{"compound": "In4GaTe3Se2 (11-20)", "space_group": "R-3m, #166", "system": "4.2-Å-thick slab", "method": "PET-OMat-S (machine-learned potential)", "surface energy γ [J m-2]": 0.09}
{"compound": "YVO4", "space_group": "I41/amd", "system": "Au substituting for Y, 1 in 6", "experimental value": "undoped YVO4 (I41/amd): band gap 3.8 eV", "method": "DD-RSH-CAM", "remark": "doubtful", "computed largest spacing between adjacent energy levels near the Fermi level [eV]": 3.195}